Q: What does r2SCAN give for monoclinic Ca1 S3 Sn2 Sr1 Te1 (#6)?
A: The ΔE$_f$ is -1.3 eV per atom.

Task: estimate the r²SCAN+D4 result for orthorhombic As1 Ga4 P1 Sb2 (#38).
Answer: hole effective mass (harmonic mean over directions) 0.096 m_0